DFT results

amorphous multicomponent oxide with In, Ga and Zn cations in a mole ratio of 2:3:1, O atom (neighbours Zn at 1.96 Å (which has 4 O), Zn at 2.02 Å (4 O), In at 2.15 Å (5 O), In at 2.20 Å (5 O)), defect-free, quenched sample 1, 1 eV broadening, energy scale calibrated to ZnO's measured peak | r²SCAN with a full core hole (remark: such values missed their lab check; a learned potential made the glass) | onset of the O K-edge absorption (where the cross-section reaches 0.25 Mb) 531.81 eV | centroid of the O K-edge absorption (over 528 to 548 eV) 538.62 eV | peak energy of the O K-edge absorption (1st of 3 peaks) 533.0 eV | peak energy of the O K-edge absorption (2nd of 3 peaks) 535.2 eV | peak energy of the O K-edge absorption (3rd of 3 peaks) 545.9 eV
indium gallium oxide (amorphous, 2 In per 1 Ga), O atom (neighbours Ga at 1.91 Å (which has 4 O), Ga at 1.92 Å (4 O), In at 2.24 Å (6 O), In at 2.26 Å (6 O)), defect-free, quenched sample 1, 1 eV broadening, energy scale calibrated to ZnO's measured peak | LAK with a full core hole on r²SCAN geometries (remark: such values missed their lab check; a learned potential made the glass) | onset of the O K-edge absorption (where the cross-section reaches 0.25 Mb) 532.85 eV | centroid of the O K-edge absorption (over 528 to 548 eV) 538.54 eV | peak energy of the O K-edge absorption (1st of 2 peaks) 534.3 eV | peak energy of the O K-edge absorption (2nd of 2 peaks) 545.8 eV
indium zinc oxide (amorphous, 1 In per 5 Zn), O atom (neighbours Zn at 1.96 Å (which has 4 O), Zn at 1.97 Å (4 O), In at 2.18 Å (6 O), Zn at 2.35 Å (5 O)), defect-free, quenched sample 6, 1 eV broadening, energy scale calibrated to ZnO's measured peak | LAK with a full core hole on r²SCAN geometries (remark: such values missed their lab check; a learned potential made the glass) | onset of the O K-edge absorption (where the cross-section reaches 0.25 Mb) 531.46 eV | centroid of the O K-edge absorption (over 528 to 548 eV) 538.24 eV | peak energy of the O K-edge absorption (1st of 3 peaks) 533.7 eV | peak energy of the O K-edge absorption (2nd of 3 peaks) 537.1 eV | peak energy of the O K-edge absorption (3rd of 3 peaks) 542.9 eV
a-InGaZnO4 (cooling rate 270 K/ps), O atom (neighbours Ga at 1.78 Å (which has 4 O), Ga at 1.95 Å (5 O), Ga at 1.96 Å (5 O)), defect-free, quenched sample 7, 1 eV broadening, energy scale calibrated to ZnO's measured peak | r²SCAN with a full core hole (remark: such values missed their lab check; a learned potential made the glass) | onset of the O K-edge absorption (where the cross-section reaches 0.25 Mb) 532.52 eV | centroid of the O K-edge absorption (over 528 to 548 eV) 538.85 eV | peak energy of the O K-edge absorption (1st of 4 peaks) 535.1 eV | peak energy of the O K-edge absorption (2nd of 4 peaks) 537.8 eV | peak energy of the O K-edge absorption (3rd of 4 peaks) 540.2 eV | peak energy of the O K-edge absorption (4th of 4 peaks) 544.3 eV
non-crystalline Ga2O3, O atom (neighbours Ga at 1.80 Å (which has 4 O), Ga at 1.84 Å (4 O), Ga at 2.10 Å (5 O); 2.5 Å from the defect) at an O vacancy (charge 0; the missing O was bonded to 4 Ga; nearest metals Ga at 1.2 Å, Ga at 1.7 Å, Ga at 2.2 Å, Ga at 2.5 Å and Ga at 3.5 Å), 1 eV broadening, energy scale calibrated to ZnO's measured peak | LAK with a full core hole on r²SCAN geometries (remark: such values missed their lab check; a learned potential made the glass) | onset of the O K-edge absorption (where the cross-section reaches 0.25 Mb) 532.40 eV | centroid of the O K-edge absorption (over 528 to 548 eV) 538.83 eV | peak energy of the O K-edge absorption (1st of 5 peaks) 533.7 eV | peak energy of the O K-edge absorption (2nd of 5 peaks) 536.8 eV | peak energy of the O K-edge absorption (3rd of 5 peaks) 538.6 eV | peak energy of the O K-edge absorption (4th of 5 peaks) 543.2 eV
amorphous In-Ga oxide (In:Ga = 1:5), O atom (neighbours Ga at 1.82 Å (which has 5 O), Ga at 2.07 Å (6 O), In at 2.08 Å (5 O)), defect-free, quenched sample 1, 1 eV broadening, energy scale calibrated to ZnO's measured peak | LAK with a full core hole on r²SCAN geometries (remark: such values missed their lab check; a learned potential made the glass) | onset of the O K-edge absorption (where the cross-section reaches 0.25 Mb) 531.78 eV | centroid of the O K-edge absorption (over 528 to 548 eV) 538.44 eV | peak energy of the O K-edge absorption (1st of 2 peaks) 533.5 eV | peak energy of the O K-edge absorption (2nd of 2 peaks) 537.6 eV
amorphous Ga-Zn oxide (Ga:Zn = 1:2), O atom (neighbours Zn at 1.90 Å (which has 4 O), Zn at 1.98 Å (4 O), Zn at 1.98 Å (4 O), Zn at 2.03 Å (4 O)), defect-free, quenched sample 4, 1 eV broadening, energy scale calibrated to ZnO's measured peak | r²SCAN with half a core hole (remark: such values missed their lab check; a learned potential made the glass) | onset of the O K-edge absorption (where the cross-section reaches 0.25 Mb) 532.17 eV | centroid of the O K-edge absorption (over 528 to 548 eV) 538.76 eV | peak energy of the O K-edge absorption (1st of 2 peaks) 536.2 eV | peak energy of the O K-edge absorption (2nd of 2 peaks) 542.4 eV
indium zinc oxide (amorphous, 2 In per 1 Zn), O atom (neighbours In at 2.11 Å (which has 5 O), In at 2.16 Å (5 O), In at 2.19 Å (6 O), In at 2.31 Å (6 O); 2.42 Å from the defect) at an O vacancy (charge 0; the missing O was bonded to 4 In; nearest metals In at 2.0 Å, In at 2.0 Å, In at 2.5 Å, In at 2.6 Å and In at 3.3 Å), 1 eV broadening, energy scale calibrated to ZnO's measured peak | LAK with a full core hole on r²SCAN geometries (remark: such values missed their lab check; a learned potential made the glass; it may ionize in a larger cell; includes a lasting rearrangement of the glass) | onset of the O K-edge absorption (where the cross-section reaches 0.25 Mb) 531.31 eV | centroid of the O K-edge absorption (over 528 to 548 eV) 538.09 eV | peak energy of the O K-edge absorption (1st of 3 peaks) 533.2 eV | peak energy of the O K-edge absorption (2nd of 3 peaks) 537.3 eV | peak energy of the O K-edge absorption (3rd of 3 peaks) 539.6 eV